1. BaYCuNiO₅ (P4mm), substitutional Ag impurity at the Cu site, substitution level 1/4: DFT (PBEsol) DOS near EF (about ±0.4 eV) 0.376 states/eV per atom, spin polarisation near the Fermi level 9.11 %, total magnetization of the cell 2.777 μ_B, largest local magnetic moment (spin contribution) 0.571 μ_B
2. Mg₂TiRh₄In (P4/mmm), neutral Ti vacancy, 32 atoms/cell: r²SCAN+D3(BJ) DOS near EF (about ±0.4 eV) 0.375 states/eV per atom
3. ordered BaCu₂Sn₀.₅Ge₁.₅ (P4̄m2), neutral Cu-on-Ge antisite (4-fold site), relative to the pure elements, supercell of 30 atoms: DFT (r2SCAN) defect formation energy 0.6 eV
4. HfPt₂Au(110) surface (P4/mmm), 4.9 Å thick film: r²SCAN+SOC surface energy 1.4 J/m^2
5. ScInGaN₃ (P3m1), neutral Ga vacancy (site 1 of 2), relative to the pure elements, supercell of 36 atoms: r²SCAN-L (remark: doubtful: it includes the strain energy of another functional's geometry) defect formation energy 6.4 eV
6. AgZnVO₄(100) surface (I4̄), 5.1 Å thick film: HISS calculated smallest valence-to-conduction band gap at the same k-point 4.761 eV
7. PtTe₂ (P6₃mc): rev-vdW-DF2 DOS near EF (about ±0.2 eV) 0.342 states/eV per atom
8. Ba₅Pt₂In (Fmmm), substitutional Ge impurity at the In site, substitution level 1/4: optB88-vdW (remark: doubtful: it includes the strain energy of another functional's geometry) substitutional energy -0.3 eV
9. Ti₅WGe₂Si₂(010) surface (Cmmm), 4.4 Å thick film: r²SCAN+SOC WF 3.8 eV
10. Fe5Ni (C2/m), (010) surface, 3.6 Å film: DFT (PBEsol) (remark: not the ground state) DOS near EF (about ±0.2 eV) 1.053 states/eV per atom, spin polarisation near the Fermi level -59.92 %, largest local magnetic moment (spin contribution) 2.822 μ_B
11. BaHBrCl (Pm): rSCAN electron band mass 0.56 mₑ
12. SrMnF₆ (R3̄m): DFT (PBEsol) volume per atom 12 Å³/atom
13. CaCu5-type YbNi₅, substitutional Pt impurity at the Ni site (8-fold site), substitution level 1/30: DFT (PBEsol) spin polarisation near the Fermi level -40.33 %, largest local magnetic moment (spin contribution) 0.467 μ_B
14. RuIr2Co (P4/mmm), (110) surface, 5.7 Å film: DFT (r2SCAN) (remark: doubtful) WF 5.1 eV
15. Mg3Cd3S2Te4 (P1), Bi substituting for Te (site 3 of 4), 1 in 12: SOGGA calculated largest energy gap near the Fermi level 0.569 eV, calculated energy gap between occupied and unoccupied states 0.000 eV
16. Ca4Cu3Zn (Pmm2), neutral Zn vacancy, 32-atom cell: DFT (r2SCAN) maximum atomic displacement in the host lattice 0.126 Å